Calculated properties

Within r²SCAN, monoclinic NiPS (P2$_{1}$/c, #14) is found to have a mean Bader basin volume (Ni) of 10.3 Å³, a mean Bader basin volume (P) of 15.5 Å³ and a mean Bader basin volume (S) of 18.1 Å³.

Within r²SCAN, orthorhombic TiFe$_{5}$Co$_{6}$ (Cmmm, #65) is found to have a mean Bader basin volume (Ti) of 9.1 Å³, a mean Bader basin volume (Fe) of 11.2 Å³ and a mean Bader basin volume (Co) of 12.6 Å³.

Within r²SCAN, tetragonal Ca$_{2}$Sc$_{2}$Sb$_{2}$O (I4/mmm, #139) is found to have a mean Bader basin volume (Ca) of 14.9 Å³, a mean Bader basin volume (Sc) of 12.1 Å³, a mean Bader basin volume (Sb) of 45.5 Å³ and a mean Bader basin volume (O) of 14.1 Å³.

Pd4CuSb (C2/m) was studied in r²SCAN, where its mean Bader basin volume (Pd) equals 15.8 Å³, its mean Bader basin volume (Cu) equals 11.6 Å³ and its mean Bader basin volume (Sb) equals 16.9 Å³.

Within r²SCAN, MnRhP2 (Pmc21) is found to have a mean Bader basin volume (Mn) of 9.6 Å³, a mean Bader basin volume (Rh) of 14.2 Å³ and a mean Bader basin volume (P) of 14.9 Å³.

Within r2SCAN+rVV10, monoclinic Ag$_{2}$HgGeTeSe$_{3}$ (Cm, #8) is found to have a mean Bader basin volume (Ag) of 23.3 Å³, a mean Bader basin volume (Hg) of 27.6 Å³, a mean Bader basin volume (Ge) of 17.4 Å³, a mean Bader basin volume (Te) of 36.2 Å³ and a mean Bader basin volume (Se) of 29.7 Å³.

Within r²SCAN, monoclinic Rb$_{4}$MoF$_{10}$ (Cm, #8) is found to have a mean Bader basin volume (Rb) of 26.8 Å³, a mean Bader basin volume (Mo) of 7.5 Å³ and a mean Bader basin volume (F) of 15.7 Å³.

Within r²SCAN, Mg3Au2Zn2P4 (P-3m1) is found to have a mean Bader basin volume (Mg) of 6.4 Å³, a mean Bader basin volume (Au) of 25.1 Å³, a mean Bader basin volume (Zn) of 14.1 Å³ and a mean Bader basin volume (P) of 25.4 Å³.

LiHgI3 (Cmc21) was studied in r2SCAN+rVV10, where its mean Bader basin volume (Li) equals 4.2 Å³, its mean Bader basin volume (Hg) equals 27.1 Å³ and its mean Bader basin volume (I) equals 47.3 Å³.

Within r2SCAN+rVV10, trigonal W$_{2}$MoTe$_{4}$Se$_{2}$ (P3m1, #156) is found to have a mean Bader basin volume (W) of 15.8 Å³, a mean Bader basin volume (Mo) of 15.7 Å³, a mean Bader basin volume (Te) of 30.0 Å³ and a mean Bader basin volume (Se) of 27.2 Å³.

Within r²SCAN, La2NiAg (P21/m) is found to have a mean Bader basin volume (La) of 25.3 Å³, a mean Bader basin volume (Ni) of 23.3 Å³ and a mean Bader basin volume (Ag) of 29.6 Å³.

orthorhombic C$_{5}$H$_{7}$Cl$_{2}$N$_{5}$ (Pnma, #62) was studied in r2SCAN+rVV10, where its mean Bader basin volume (C) equals 6.9 Å³, its mean Bader basin volume (H) equals 3.2 Å³, its mean Bader basin volume (N) equals 14.8 Å³ and its mean Bader basin volume (Cl) equals 33.9 Å³.